Computed values

formula & system & method & remark & log10 of the net rate per site in s⁻¹, ignoring competing reactions (150 °C) & log10 of the net rate per site in s⁻¹, ignoring competing reactions (250 °C) & log10 of the net rate per site in s⁻¹, ignoring competing reactions (350 °C) \\
\hline
amorphous SiO2 with 4.1 OH per 100 Å² of surface & reaction [C4H10O3P]* + Ru(dmbd)(CO)3 → [C4H10O3P]Ru(dmbd)(CO)2* + CO (Ru(dmbd)(CO)3 = tricarbonyl(2,3-dimethylbutadiene)ruthenium) at a full inhibitor layer of butylphosphonic acid (bound by BuPO3H2 + OH* → PC4H10O3* + H2O; 3.4 per nm²), 1.45 nm² supercell, gas pressure 10 Pa & transition-state theory on HSE06-D3(BJ)//r2SCAN+rVV10 & not checked against measurements; an unconfirmed saddle; one patch of a glass that a learned potential made; the slab has a lower form; with estimated vibrations & -12.7 & -10.5 & -8.9 \\